MACE-MPA-0 (machine-learned potential) run on TiSnS3Se (space group P3m1), P incorporated on the Se sublattice, 1/4 substitution (remark: doubtful: it includes the strain energy of another functional's geometry) finished: substitution energy = 1.66 eV
LDA run on InGa2SbAs2 (space group P3m1), Fe incorporated on the Ga sublattice (next to 1 As and 3 Sb), 1/8 substitution (remark: doubtful) finished: substitution energy = 1.71 eV
PET-MAD-S 1.6 (machine-learned potential) run on Ga4PN3 (space group P-43m), S substituting for P, 1 in 4 finished: substitution energy = -1.09 eV
PBEsol run on monoclinic zirconium oxide (space group P2_1/c), F incorporated on the O sublattice (3-fold site), 1/16 substitution finished: substitution energy = 1.06 eV
optB88-vdW run on WMoSeTe3 (space group P3m1), Sb incorporated on the Se sublattice, 1/4 substitution (remark: doubtful: it includes the strain energy of another functional's geometry) finished: substitution energy = 1.63 eV
PBE run on magnesium acetylide (space group I4/mmm), B incorporated on the C sublattice, 1/16 substitution finished: substitution energy = 1.81 eV
rSCAN run on δ-titanium mononitride, B incorporated on the N sublattice, 1/16 substitution (remark: doubtful: it includes the strain energy of another functional's geometry) finished: substitution energy = 2.64 eV
PBEsol run on Hf3P2 (space group Pnma), Nb incorporated on the Hf sublattice (site 1 of 3), 1/24 substitution finished: substitution energy = 0.63 eV
r2SCAN run on Ge3Si3N8 (space group Cc), Al substituting for Ge (site 1 of 3), 1 in 6 (remark: doubtful: it includes the strain energy of another functional's geometry) finished: substitution energy = -1.21 eV
r2SCAN run on indium(III) fluoride (space group R-3c), Sn incorporated on the In sublattice, 1/8 substitution finished: substitution energy = 1.79 eV
LAK run on CdI2-type hafnium disulphide, I incorporated on the S sublattice, 1-in-18 doping, with -3% equibiaxial strain parallel to (0001) (remark: doubtful: it includes the strain energy of another functional's geometry) finished: substitution energy = 1.55 eV
PBEsol run on WGeSi (space group I4mm), Bi incorporated on the Ge sublattice, 1/9 substitution finished: substitution energy = 3.10 eV
PET-OMat-S (machine-learned potential) run on Mo3CrN4 (space group P-3m1), vanadium incorporated on the Cr sublattice, 1/4 substitution finished: substitution energy = -1.17 eV
PET-OMAD-S (machine-learned potential) run on rock-salt AlAs (space group Fm-3m), Cd substituting for Al, 1 in 16 finished: substitution energy = 0.76 eV
PET-OMat-S (machine-learned potential) run on WMoS3Se (space group P3m1), Nb incorporated on the W sublattice, 1/4 substitution (remark: doubtful: it includes the strain energy of another functional's geometry) finished: substitution energy = -0.86 eV
r2SCAN run on Pb2SSe (space group P4mm), Al incorporated on the Pb sublattice (next to 2 S and 4 Se), 1/16 substitution finished: substitution energy = 0.44 eV